Simulation summary

compound & symmetry & functional & heat of formation [eV per atom] \\
\hline
Ba2MnWO8 & I-4 & DFT-r2SCAN & -2.5 \\
LaAg2Cd8Tl & R-3m & DFT-r2SCAN & -0.2 \\
La$_2$ScZrN$_4$ & Pmma & DFT-r2SCAN & -1.7 \\
Mn2FeCr5N8 & P4/mmm & DFT-r2SCAN & -0.7 \\